Within r²SCAN, the (100) facet of Sr2ZnPAs [Cmc21] (film 8.4 angstroms in thickness) is found to have an ionization energy of 3.23 eV. In3BiSe [P21/m] was studied in HLE16, where its theoretical band gap equals 0.00 eV. Ga substituting for Al in CrCuAl [P4/nmm] (1 out of 8) was studied in r²SCAN+SOC, where its substitution energy equals 0.38 eV. full-Heusler MnCo2Al was studied in r²SCAN+rVV10, where its density of states within about 0.4 eV of the Fermi level equals 0.743 states/eV per atom, its spin polarisation near the Fermi level equals 23.56 % and its largest spin moment on one atom equals 2.915 μB. Within r²SCAN, MnIr5Sn6 [P-31m] (intermediate pair) is found to have a lattice constant a of 7.022 Å, a lattice constant c of 11.10 Å and a shortest distance between the two Mn atoms of 4.054 Å. Within GGA-PBEsol, Hf substituting for Nb in NbW7 [P4/mmm] (1 out of 4) is found to have a substitution energy of 0.18 eV. IrCu2In3 [C2/m] was studied in r²SCAN, where its lattice constant a equals 7.893 Å, its lattice constant b equals 4.558 Å, its lattice constant c equals 5.549 Å, its density equals 11.04 g/cm³, its mean distance to the nearest neighbour equals 2.750 Å and its mean distance from Ir to its 8 nearest neighbours equals 2.796 Å. Within BLYP, Hf substituting for Lu in lutetium disilicate [C2/m] (1 out of 6) is found to have a net spin moment of the cell of 0.941 μB.